Computed values

BaAg4Sb2 [P42/mnm], (100) surface, 12.7 Å film | DFT (r2SCAN) | N(E) within ~0.2 eV of E_F: 0.268 states/eV per atom
monoclinic La6GeTe3S2 [C2/m, monoclinic], (010) surface plane, 12.9 Å thin film | r2SCAN+D3(BJ)-ATM+SOC | N(E) within ~0.2 eV of E_F: 0.541 states/eV per atom